Calculated properties

| crystal | space group | functional | remark | mean electronic relative permittivity | long-wavelength refractive index (mean over directions) | experimental value |
|---|---|---|---|---|---|---|
| AgBC4P2N2 | Cmm2 | PBEsol | - | 3.243 | 1.801 | - |
| CaIn₂As₂O₇ | R32, No. 155 | PBEsol | - | 3.529 | 1.879 | - |
| InGa6P7 | R3 | PBEsol | - | 10.79 | 3.285 | - |
| NaH3Si2O6 | Fdd2 | AK13 | - | 2.144 | 1.464 | refractive index 1.494 (grumantite, at 589 nm, least principal value) |
| Li2SrCaMg2Si2N6 | C2 | PBEsol | - | 4.883 | 2.210 | - |
| Zn₃As₂O₈ | P1̄, No. 2 | r2SCAN+D3(BJ) | - | 3.433 | 1.853 | - |
| Cd₄AtCl₇ | P1, No. 1 | r2SCAN | - | 2.982 | 1.727 | - |
| BaSr₂CaSb₂O | I4mm, No. 107 | PBEsol | doubtful: two programs disagree under PBEsol | 9.130 | 3.022 | - |